{"formula": "an O dangling bond (backed by two Hf) near the interface of amorphous HfO2 on monolayer WSe2", "case": "1.5 Å into the amorphous HfO2 from interface 1, total charge 0, reaction: O-H + H′2 → O-H′ + HH′", "xc": "HISS", "remark": "one path at one site in one model; HSE06 and r2SCAN have different tops; r2SCAN's zero-point terms may not suit the hybrids; not checked against measurements", "ΔE_TS relative to a lone neutral passivated DB and H2 gas [eV]": 2.07}